Computed values

low-density non-crystalline InGaZnO₄ (mass density 5.24 g/cm³), O atom (neighbours Ga at 1.84 Å (which has 4 O), Ga at 1.93 Å (5 O), In at 2.11 Å (5 O); 2.54 Å from the defect) at an O vacancy holding one H (charge +1; as H on metal; the missing O was bonded to 1 In, 1 Ga and 1 Zn; nearest metals Zn at 1.9 Å, In at 2.2 Å, Zn at 2.7 Å, Ga at 2.9 Å and In at 3.2 Å) by LAK on r²SCAN geometries (remark: such values missed their lab check; a learned potential made the glass) -> C_Q (e²qQ/h) of ¹⁷O 3.25 MHz, electric field gradient asymmetry parameter 0.18